Crystal	Theory	Remark	Bond dissociation energy at 0 K [eV]
the gas-phase dissociation ZrCl(OMe) → ZrCl + OCH3	PBE0-D3(BJ)//ωB97X-D3(BJ)	not checked against measurements; a ground state's spin is unsure	5.02
gas-phase dissociation ZnPh2 → ZnPh + Ph	B2GP-PLYP-D3(BJ)//ωB97X-D3(BJ)	not checked against measurements	3.61
gas-phase dissociation SnMe3(tBu) → SnMe2(tBu) + CH3	r2SCAN-D4//ωB97X-D3(BJ)	not checked against measurements	2.66
unimolecular decomposition of ReO2F2(g) to ReO2F(g) and F(g)	CCSD(T)//ωB97X-D3(BJ)	not checked against measurements; some of this molecule's thresholds have a large triples correction	4.09